1. NiAsTe4 in P2/m, #10: r2SCAN+rVV10 electron occupation of the 3d subshell per nickel atom 8.8, occupied Ni 3d band centre relative to EF -2.54 eV, electron occupation of the 4s subshell per arsenic atom 1.8, occupied As 4s band centre relative to EF -11.01 eV, electron occupation of the 4p subshell per arsenic atom 3.1, occupied As 4p band centre relative to EF -4.47 eV
2. Cu5Zn in Amm2, #38: r2SCAN meta-GGA electron occupation of the 3d subshell per copper atom 9.8, occupied Cu 3d band centre relative to EF -3.07 eV, electron occupation of the 3d subshell per zinc atom 10, occupied Zn 3d band centre relative to EF -7.77 eV
3. LaRhIr2Al4 in R-3m: r2SCAN meta-GGA electron occupation of the 5d subshell per lanthanum atom 2.2, occupied La 5d band centre relative to EF -1.76 eV, electron occupation of the 4f subshell per lanthanum atom 0.1, occupied La 4f band centre relative to EF -1.43 eV, electron occupation of the 4d subshell per rhodium atom 8.5, occupied Rh 4d band centre relative to EF -3.33 eV
4. XA-type Fe2NiAl: r2SCAN meta-GGA electron occupation of the 3d subshell per iron atom 6.8, occupied Fe 3d band centre relative to EF -2.37 eV, electron occupation of the 3d subshell per nickel atom 8.8, occupied Ni 3d band centre relative to EF -2.49 eV, electron occupation of the 3p subshell per aluminum atom 2.7, occupied Al 3p band centre relative to EF -3.76 eV
5. PdRe2O8 in P-3, #147: r2SCAN+rVV10 electron occupation of the 4d subshell per palladium atom 8.3, occupied Pd 4d band center relative to the valence band maximum -2.26 eV, electron occupation of the 5d subshell per rhenium atom 3.9, occupied Re 5d band center relative to the valence band maximum -5.61 eV, electron occupation of the 2p subshell per oxygen atom 4.7, occupied O 2p band center relative to the valence band maximum -3.60 eV
6. Ba2AgAu3As4 in P-4m2, #115: r2SCAN meta-GGA electron occupation of the 5p subshell per barium atom 6.0, occupied Ba 5p band centre relative to EF -13.64 eV, electron occupation of the 4d subshell per silver atom 9.8, occupied Ag 4d band centre relative to EF -4.70 eV, electron occupation of the 5d subshell per gold atom 9.6, occupied Au 5d band centre relative to EF -4.83 eV
7. Ta2NiB2 in P4/mbm, #127: r2SCAN meta-GGA electron occupation of the 5d subshell per tantalum atom 4.0, occupied Ta 5d band centre relative to EF -3.37 eV, electron occupation of the 3d subshell per nickel atom 8.7, occupied Ni 3d band centre relative to EF -2.36 eV, electron occupation of the 2p subshell per boron atom 2.6, occupied B 2p band centre relative to EF -4.26 eV
8. La3Pd2ZnIn3 in P-62m: r2SCAN meta-GGA electron occupation of the 5d subshell per lanthanum atom 2.1, occupied La 5d band centre relative to EF -2.17 eV, electron occupation of the 4f subshell per lanthanum atom 0.2, occupied La 4f band centre relative to EF -1.60 eV, electron occupation of the 4d subshell per palladium atom 9.2, occupied Pd 4d band centre relative to EF -3.21 eV
9. Gd10Si8O3 in P6/mmm, #191: r2SCAN meta-GGA electron occupation of the 2p subshell per oxygen atom 4.8, occupied O 2p band centre relative to EF -5.23 eV
10. La2CoCuZn in P2_1/m, #11: r2SCAN meta-GGA electron occupation of the 5d subshell per lanthanum atom 2.5, occupied La 5d band centre relative to EF -1.93 eV, electron occupation of the 4f subshell per lanthanum atom 0.2, occupied La 4f band centre relative to EF -1.37 eV, electron occupation of the 3d subshell per cobalt atom 8.0, occupied Co 3d band centre relative to EF -1.48 eV
11. MgAgZn4 in F-43m, #216: r2SCAN meta-GGA electron occupation of the 4d subshell per silver atom 9.9, occupied Ag 4d band centre relative to EF -5.38 eV, electron occupation of the 3d subshell per zinc atom 10, occupied Zn 3d band centre relative to EF -8.20 eV
12. Sr6Bi2PI3 in C2/m, #12: r2SCAN+rVV10 electron occupation of the 6s subshell per bismuth atom 1.8, occupied Bi 6s band center relative to the valence band maximum -9.28 eV, electron occupation of the 6p subshell per bismuth atom 5.0, occupied Bi 6p band center relative to the valence band maximum -0.61 eV, electron occupation of the 3p subshell per phosphorus atom 5.0, occupied P 3p band center relative to the valence band maximum -1.14 eV
13. Y5In2Si2 in Cmce, #64: r2SCAN meta-GGA electron occupation of the 4d subshell per yttrium atom 2.0, occupied Y 4d band centre relative to EF -1.80 eV, electron occupation of the 5s subshell per indium atom 1.2, occupied In 5s band centre relative to EF -5.54 eV, electron occupation of the 5p subshell per indium atom 2.3, occupied In 5p band centre relative to EF -1.52 eV
14. Fe2NiPdN in P4/mmm, #123: r2SCAN meta-GGA electron occupation of the 2p subshell per nitrogen atom 4.4, occupied N 2p band centre relative to EF -6.55 eV
15. LaInGa in Imma: r2SCAN meta-GGA electron occupation of the 5p subshell per indium atom 2.2, occupied In 5p band centre relative to EF -2.12 eV, electron occupation of the 4s subshell per gallium atom 1.0, occupied Ga 4s band centre relative to EF -6.67 eV, electron occupation of the 4p subshell per gallium atom 2.2, occupied Ga 4p band centre relative to EF -2.30 eV
16. Mg3MoN3 in Cmcm, #63: r2SCAN meta-GGA electron occupation of the 4d subshell per molybdenum atom 4.6, occupied Mo 4d band center relative to the valence band maximum -3.63 eV, electron occupation of the 2p subshell per nitrogen atom 4.6, occupied N 2p band center relative to the valence band maximum -3.98 eV
17. NaTl3F6 in Fm-3m, #225: r2SCAN meta-GGA electron occupation of the 6s subshell per thallium atom 1.4, occupied Tl 6s band center relative to the valence band maximum -2.07 eV, electron occupation of the 6p subshell per thallium atom 0.5, occupied Tl 6p band center relative to the valence band maximum -2.60 eV, electron occupation of the 2p subshell per fluorine atom 5.6, occupied F 2p band center relative to the valence band maximum -1.80 eV
18. K2UZrO6 in Fm-3m: r2SCAN meta-GGA electron occupation of the 3p subshell per potassium atom 6.0, occupied K 3p band center relative to the valence band maximum -11.42 eV, electron occupation of the 6d subshell per uranium atom 1.8, occupied U 6d band center relative to the valence band maximum -2.85 eV, electron occupation of the 5f subshell per uranium atom 2.4, occupied U 5f band center relative to the valence band maximum -1.75 eV
19. K2NaCdBr5 in Cmc2_1, #36: r2SCAN+rVV10 electron occupation of the 3p subshell per potassium atom 6.0, occupied K 3p band center relative to the valence band maximum -11.85 eV, electron occupation of the 4d subshell per cadmium atom 10, occupied Cd 4d band center relative to the valence band maximum -7.29 eV, electron occupation of the 4p subshell per bromine atom 5.7, occupied Br 4p band center relative to the valence band maximum -1.14 eV
20. ordered Hf0.5Zr0.5As in P6_3mc, #186: r2SCAN meta-GGA electron occupation of the 5d subshell per hafnium atom 3.1, electron occupation of the 4d subshell per zirconium atom 3.1, occupied Zr 4d band centre relative to EF -3.11 eV, electron occupation of the 4s subshell per arsenic atom 1.5, occupied As 4s band centre relative to EF -11.95 eV, electron occupation of the 4p subshell per arsenic atom 3.8
21. B2 MgAg in Pm-3m, #221: r2SCAN meta-GGA electron occupation of the 4d subshell per silver atom 9.9, occupied Ag 4d band centre relative to EF -5.37 eV
22. Sr2Cu4InGa3 in P-4m2, #115: r2SCAN meta-GGA electron occupation of the 4s subshell per gallium atom 1.5, occupied Ga 4s band centre relative to EF -6.18 eV, electron occupation of the 4p subshell per gallium atom 2.7, occupied Ga 4p band centre relative to EF -2.33 eV
23. HoMn4Al8 in I4/mmm, #139: r2SCAN meta-GGA electron occupation of the 5d subshell per holmium atom 2.4, occupied Ho 5d band centre relative to EF -2.52 eV, electron occupation of the 3d subshell per manganese atom 5.9, occupied Mn 3d band centre relative to EF -2.39 eV, electron occupation of the 3p subshell per aluminum atom 2.3, occupied Al 3p band centre relative to EF -3.65 eV
24. La3AgSn3 in C2/m: r2SCAN meta-GGA electron occupation of the 5d subshell per lanthanum atom 2.1, occupied La 5d band centre relative to EF -1.77 eV, electron occupation of the 4f subshell per lanthanum atom 0.1, occupied La 4f band centre relative to EF -1.43 eV, electron occupation of the 4d subshell per silver atom 9.7, occupied Ag 4d band centre relative to EF -5.18 eV
25. Ra2MgAs2 in Ibam, #72: r2SCAN+rVV10 electron occupation of the 4s subshell per arsenic atom 1.8, occupied As 4s band center relative to the valence band maximum -9.36 eV, electron occupation of the 4p subshell per arsenic atom 5.0, occupied As 4p band center relative to the valence band maximum -1.39 eV
26. Rb2Cd2PoO6 in C2/m, #12: r2SCAN meta-GGA electron occupation of the 4p subshell per rubidium atom 6.0, occupied Rb 4p band center relative to the valence band maximum -9.66 eV, electron occupation of the 4d subshell per cadmium atom 10, occupied Cd 4d band center relative to the valence band maximum -6.32 eV, electron occupation of the 6p subshell per polonium atom 1.4, occupied Po 6p band center relative to the valence band maximum -4.11 eV
27. La8GeSe3S4 in R-3m: r2SCAN+rVV10 electron occupation of the 5d subshell per lanthanum atom 2.1, electron occupation of the 4f subshell per lanthanum atom 0.2, occupied La 4f band centre relative to EF -2.35 eV, electron occupation of the 4s subshell per germanium atom 1.3, occupied Ge 4s band centre relative to EF -7.86 eV, electron occupation of the 4p subshell per germanium atom 3.0
28. GeO2 in C2/m, #12: r2SCAN meta-GGA electron occupation of the 4s subshell per germanium atom 0.6, occupied Ge 4s band center relative to the valence band maximum -8.07 eV, electron occupation of the 4p subshell per germanium atom 0.9, occupied Ge 4p band center relative to the valence band maximum -4.88 eV, electron occupation of the 2p subshell per oxygen atom 5.0, occupied O 2p band center relative to the valence band maximum -3.04 eV
29. Ni12Ga3As in P4/mmm, #123: r2SCAN meta-GGA electron occupation of the 3d subshell per nickel atom 8.8, occupied Ni 3d band centre relative to EF -2.03 eV, electron occupation of the 4s subshell per gallium atom 1.3, occupied Ga 4s band centre relative to EF -7.45 eV, electron occupation of the 4p subshell per gallium atom 2.5, occupied Ga 4p band centre relative to EF -4.39 eV
30. Mg2RuIrP2 in Ibam, #72: r2SCAN meta-GGA electron occupation of the 4d subshell per ruthenium atom 7.5, occupied Ru 4d band centre relative to EF -3.30 eV, electron occupation of the 5d subshell per iridium atom 8.0, occupied Ir 5d band centre relative to EF -3.94 eV, electron occupation of the 3p subshell per phosphorus atom 4.0, occupied P 3p band centre relative to EF -5.22 eV
31. Ba2(PO4)Br in P2_1/c, #14: r2SCAN meta-GGA electron occupation of the 5p subshell per barium atom 5.9, occupied Ba 5p band center relative to the valence band maximum -10.25 eV, electron occupation of the 3p subshell per phosphorus atom 1.0, occupied P 3p band center relative to the valence band maximum -4.32 eV, electron occupation of the 2p subshell per oxygen atom 5.2, occupied O 2p band center relative to the valence band maximum -2.04 eV
32. Sr2SnS4 in Pnma, #62: r2SCAN+rVV10 electron occupation of the 5s subshell per tin atom 1.1, occupied Sn 5s band center relative to the valence band maximum -7.67 eV, electron occupation of the 5p subshell per tin atom 2.0, electron occupation of the 3p subshell per sulfur atom 5.1, occupied S 3p band center relative to the valence band maximum -1.15 eV